Calculated properties

[ωB97M-V/SMD//B3LYP-D4] aqueous cleavage of the Si-O bond of Si(OH)3-OAs(OH)2 (a cluster model of arsenic-doped oxide) by water (helped by NH3), 3 additional explicit waters, etchant concentration 1 mol/L, associative mechanism, alternative to the lowest-energy path located (remark: this method missed its lab check): Gibbs energy barrier at 25 °C (largest rise from the reactants or any minimum reached first) = 69.1 kJ/mol
[rev-vdW-DF2] an adlayer of atomic N on Al/Ru-terminated RuAl(110), 1.01 nm² cell (remark: the surface itself rearranges; at best metastable in rev-vdW-DF2; may be far too high, as forms that rebuild the surface were set aside): work function (13.8 per nm²) = 4.62 eV, mean Bader charge per adsorbate (13.8 per nm²) = -1.58 e
[harmonic transition-state theory on r2SCAN+rVV10//rev-vdW-DF2] reaction H2* → 2 H* on Al/Ni-terminated NiAl(110) precovered with 7.5 I per nm², 0.94 nm² surface supercell (remark: the same calculation in rev-vdW-DF2 missed its lab check on clean surfaces' barriers; getting through the layer probably has a higher barrier): log10 of the forward rate constant in s⁻¹ (200 °C) = 5.6, log10 of the forward rate constant in s⁻¹ (300 °C) = 6.4, log10 of the forward rate constant in s⁻¹ (400 °C) = 6.9, log10 of the backward rate constant in s⁻¹ (300 °C, per site at unit coverages) = 8.5, log10 of the reaction probability per collision from the gas (300 °C, if the layer doesn't block it) = -5.5
[HSE06 on r2SCAN geometries] amorphous In-Ga-Zn oxide (In:Ga:Zn = 5:1:3), Zn atom (bonded to 4 O; 3.59 Å from the defect) at an O vacancy with one H 3.0 Å away (charge -1; as H on metal; the missing O was bonded to 1 Ga and 2 Zn; the metals nearest to the vacant site are Ga at 1.6 Å, Zn at 1.7 Å, Zn at 2.0 Å, Zn at 3.0 Å and Zn at 3.2 Å) (remark: such values missed their lab check; a learned potential made the glass; it may ionize in a larger cell; metals trap two of the electrons, and in HSE06 such forms are almost never as stable as charge +1): quadrupole coupling C_Q of ⁶⁷Zn = -23.9 MHz
[ωB97M-V with measured sublimation enthalpies and rev-vdW-DF2's formation energy of the solid] reaction 1/2 [ScI3]2(g) + 5/2 SiH4(g) → ScSi(s) + 3/2 SiI2(g) + 5 H2(g) (remark: this method missed its lab check): reaction enthalpy at 298 K = 2.96 eV
[DFT-r2SCAN] interstitial F at the coincidence interface of Al-terminated θ-CuAl2(001) with Ti(0001), one solute atom per 1.08 nm², matched at 3:15 surface cells, rotated by 15°, Ti strained by 0.1% and -3.6% (remark: not checked against measurements; an idealized interface, with no sites tried inside the Ti; the partner has distorted; may depend strongly on the coverage; the host has moments that may be an artifact; the interface was relaxed in a higher electronic state; the conductor would break within itself first; the fracture surfaces are metastable): free-surface segregation energy from an interstitial site in bulk CuAl2 (negative if bound) (solute on the Ti fracture surface) = -2.66 eV
[HSE06 on r2SCAN geometries] amorphous oxide with a metal composition of In:Ga:Zn = 1:3:6, Zn atom (bonded to 4 O at 1.94 to 2.06 Å), quenched structure 6, no defects (remark: such values missed their lab check; a learned potential made the glass): quadrupole coupling C_Q of ⁶⁷Zn = 26.8 MHz
[rev-vdW-DF2] the reaction Ru(C2H5)Cp(CO)2* → Ru(C2H4)Cp(CO)2* + H* on Ru(10-15) precovered with 4.1 C2H5 per nm², 1.69 nm² cell (remark: this method missed its lab check on clean surfaces' barriers): activation barrier from the adsorbed reactant = 1.10 eV